{"compound": "WMo6C7", "space_group": "#187", "system": "at 6 GPa", "method": "PBE", "density of states N(E) averaged over approximately EF ± 0.4 eV [states/eV per atom]": 0.216}
{"compound": "HfZr2VSe8", "space_group": "R3m", "system": "at 4 GPa", "method": "optB86b-vdW", "remark": "doubtful: the average over energy may be far from the value at the Fermi level itself, and can even change the other way", "density of states N(E) averaged over approximately EF ± 0.4 eV [states/eV per atom]": 0.425}
{"compound": "Fe3Pt4Ni5", "space_group": "#47", "system": "+2.4% [001] uniaxial strain, lateral dimensions fixed", "method": "LDA", "density of states N(E) averaged over approximately EF ± 0.4 eV [states/eV per atom]": 1.010, "electron spin polarization in an energy window around EF [%]": -48.71, "maximum local spin moment [Bohr magnetons]": 2.970}
{"compound": "WTiV2O8", "space_group": "#10", "method": "TPSS", "density of states N(E) averaged over approximately EF ± 0.4 eV [states/eV per atom]": 0.411, "electron spin polarization in an energy window around EF [%]": 80.57, "maximum local spin moment [Bohr magnetons]": 1.405}
{"compound": "Ti6Co3Al7", "space_group": "#25", "method": "PBE", "density of states N(E) averaged over approximately EF ± 0.4 eV [states/eV per atom]": 0.915, "electron spin polarization in an energy window around EF [%]": 1.47, "maximum local spin moment [Bohr magnetons]": 0.337}
{"compound": "Li13Sn5", "space_group": "#164", "method": "WC", "density of states N(E) averaged over approximately EF ± 0.4 eV [states/eV per atom]": 0.189}
{"compound": "WTa3O8", "space_group": "Cmmm", "system": "+3% biaxial strain in the (001) plane", "method": "r2SCAN", "density of states N(E) averaged over approximately EF ± 0.4 eV [states/eV per atom]": 0.386}
{"compound": "Hf4CNS2", "space_group": "#162", "method": "PBE", "remark": "doubtful", "density of states N(E) averaged over approximately EF ± 0.4 eV [states/eV per atom]": 0.325}